{"compound": "Mn2RhIr", "space_group": "P4/mmm, no. 123", "system": "reaction: release_Mn", "method": "the RPA on a reaction (on r2SCAN's orbitals)", "reaction energy for release of solid Mn (RPA) [eV per Mn atom]": 0.60}